First-principles data

Ti$_7$Pb$_{24}$SiO$_{40}$(1$\bar{1}$0) slab (P1) | r²SCAN (remark: perhaps lowered by a distortion) | surface energy per unit area: 0.5 J m-2
cubic CdTe | HSE06 | calculated E$_g$ (direct): 1.57 eV; vs lab value: band gap = 1.4 eV (zincblende)